Calculated properties

Q: What does r2SCAN+rVV10 with PBEsol's Born charges and ε∞ give for the perovskite modification of KNbO₃ ((111) film at 0% biaxial strain, space group Cm, pseudocubic axes a ≤ b ≤ c, single domain at 0 K and fixed strain) (remark: this method missed its lab check; functionals give different space groups; the cell is polar, so this may be a frozen ferroelectric's response; r2SCAN+rVV10 missed a lab check of how strain shifts anatase's soft mode)?
A: The electric-field-induced polarisation at 1 MV/cm along the softer of the two film-normal directions is 4.60 μC/cm2 and the energy-storage density W at 1 MV/cm normal to the film in the softer sense is 2.38 J/cm³.

Task: estimate the r2SCAN+rVV10 with PBEsol's Born charges and ε∞ result for the perovskite modification of NaTaO₃ ((001) film at +2% biaxial strain, space group P1, pseudocubic axes a ≤ b, single domain at 0 K and fixed strain) (remark: this method missed its lab check; the cell is polar, so this may be a frozen ferroelectric's response; its force constants are noisier than usual; r2SCAN+rVV10 missed a lab check of how strain shifts anatase's soft mode; the soft mode is very sensitive to the pseudopotentials).
Answer: electric-field-induced polarisation at 1 MV/cm along the softer of the two film-normal directions 6.53 μC/cm2 and energy-storage density W at 1 MV/cm normal to the film in the softer sense 3.29 J/cm³